Computed values

formula	system	functional	remark	result
originally bare NbN(100) in which 5.2 N per nm² were replaced by 3 F apiece	reaction N(surface) + 3 HF(g) → 3 F(surface) + NH3(g), in-plane supercell area: 0.78 nm2	RPBE//r²SCAN+rVV10	not checked against measurements; a rebuilt layer, which a real surface needn't reach; the slab may be too thin	mean ΔE_rxn from zero up to this coverage -2.50 eV; mean energy of reaction for raising the coverage from 2.6 per nm² to this value -2.03 eV
restructured low-cristobalite SiO2(101) carrying NH2, after exchanging 3.7 NH2 nm⁻² for F	reaction NH2(surface) + 1/2 F2(g) → F(surface) + 1/2 N2(g) + H2(g), in-plane supercell area: 1.63 nm2	RPBE//r²SCAN+rVV10	not checked against measurements; the surface is metastable, as it has a lower form	mean ΔE_rxn from zero up to this coverage -2.79 eV
GaN(0001), with three F for every four top Ga atoms, after replacing 1.9 N per nm² by 3 F each	reaction N(surface) + 3/2 F2(g) → 3 F(surface) + 1/2 N2(g), in-plane supercell area: 1.05 nm2	RPBE//r²SCAN+rVV10	not checked against measurements; the polar slab has an unscreened field	mean ΔE_rxn from zero up to this coverage -8.80 eV
rearranged form of fluorinated α-Al2O3(1-102), with terminal F and bridging F, after adsorbing 4.9 HF per nm²	reaction HF(g) → HF(surface, split or whole), in-plane supercell area: 1.22 nm2	RPBE//r²SCAN+rVV10	not checked against measurements; a rebuilt layer, which a real surface needn't reach	mean ΔE_rxn from zero up to this coverage -0.82 eV; mean energy of reaction for raising the coverage from 3.3 per nm² to this value -0.55 eV